DFT results

| formula | space group | functional | result |
|---|---|---|---|
| DyGeSn | Cmcm | DFT (r2SCAN) | G-modulus 45.7 GPa; Young's modulus 113 GPa; Poisson coefficient 0.24; density ρ 8.30 g cm⁻³; hydrostatic bulk modulus 69.3 GPa; Ranganathan–Ostoja-Starzewski anisotropy index 0.70 |
| CdUF6 | Fm-3m | r2SCAN+U | average volume of cadmium atoms by Bader partitioning 14.5 Å³; average volume of uranium atoms by Bader partitioning 17.8 Å³; average volume of fluorine atoms by Bader partitioning 17.6 Å³ |